Computed values

At the r2SCAN level, a pair of substitutional chlorine atoms on the Mo sublattice of cubic Mo [Im-3m] (108-atom host supercell) (remark: the two sharing one site, which wasn't tried, may be lower) shows a d(Cl–Cl) in the lowest-energy structure found of 2.78 Å.